Computed values

[DFT-r2SCAN] SnAlAu4 (C2/m): electrons per atom (filled shells, Sn 5p) = 2.7, band centre from the Fermi level (filled shells, Sn 5p) = -4.20 eV
[DFT-r2SCAN] Mo5Cr (Cmmm): magnetisation = 0.039 T, spin polarisation at Fermi level = -4 %
[r2SCAN + SOC] Tl3I2Cl (C2/c): r2SCAN gap with the coupling = 2.09 eV
[DFT-r2SCAN] AgPt3Pd2 (P-3m1): plasma frequency = 6.18 eV, rms Fermi velocity = 4.19 ×10⁵ m/s, resistivity times mean free path = 6.70 ×10⁻¹⁶ Ω m², lowest plasma frequency = 3.98 eV, highest plasma frequency = 7.03 eV, resistivity times mean free path along best axis = 5.33 ×10⁻¹⁶ Ω m²
[DFT-r2SCAN] BaOs(PO4)2 (C2/m): volume = 13.8 Å³ per atom
[r2SCAN+rVV10] Rb2SeBr4Cl2 (I4/mmm): formation energy = -1.17 eV per atom
[DFT-r2SCAN] Sn2Mg2K3Cs (Pm): electrons per atom (filled shells, Cs 5p) = 6.0, band centre from the valence band top (filled shells, Cs 5p) = -9.78 eV, electrons per atom (filled shells, K 3p) = 6.0, band centre from the valence band top (filled shells, K 3p) = -15.28 eV, electrons per atom (filled shells, Sn 5s) = 1.7, band centre from the valence band top (filled shells, Sn 5s) = -6.39 eV
[DFT-r2SCAN] Ru2Tb2O7 pyrochlore: mean Bader basin volume (Tb) = 13.3 Å³, mean Bader basin volume (Ru) = 11.1 Å³, mean Bader basin volume (O) = 11.8 Å³
[DFT-r2SCAN] Li4NH (I41/a): distance to the next valence band = 0.00 eV
[DFT-r2SCAN] Ir2La2Ca3 (C2/m): mean Bader basin volume (Ca) = 20.8 Å³, mean Bader basin volume (La) = 31.9 Å³, mean Bader basin volume (Ir) = 41.9 Å³
[DFT-r2SCAN] ilmenite NaSbO3: mean Bader charge (Na) = 0.89 e, mean Bader charge (Sb) = 3.02 e, mean Bader charge (O) = -1.30 e
[r2SCAN+rVV10] K2Cu2ZrTe4 (C222): theoretical band gap = 1.33 eV
[DFT-r2SCAN] BiCeSr2O6 (P21/c): plasma frequency = 1.51 eV, rms Fermi velocity = 1.85 ×10⁵ m/s, resistivity times mean free path = 40.9 ×10⁻¹⁶ Ω m², lowest plasma frequency = 1.41 eV, highest plasma frequency = 1.60 eV, resistivity times mean free path along best axis = 36.4 ×10⁻¹⁶ Ω m²
[DFT-r2SCAN] TaY2EuO7 (Cmcm): electrons per atom (filled shells, Ta 5d) = 2.3, band centre from the valence band top (filled shells, Ta 5d) = -4.34 eV, electrons per atom (filled shells, O 2p) = 4.9, band centre from the valence band top (filled shells, O 2p) = -2.51 eV
[DFT-r2SCAN] GaRu5Sc4 (P4/mmm): bulk modulus = 161 GPa
[DFT-r2SCAN] Sn7Au5 (C2/m): interband ε2 (0.5 eV) = 145, interband ε2 (0.75 eV) = 114, interband ε2 (1 eV) = 87, interband ε2 (1.25 eV) = 61, interband ε2 (1.5 eV) = 43, interband ε2 (2 eV) = 22